BaCo₂Sn₂ (space group C2/c, No. 15) / r²SCAN / mean Ba Bader volume 27.8 Å^3 / mean Co Bader volume 17.9 Å^3 / mean Sn Bader volume 29.2 Å^3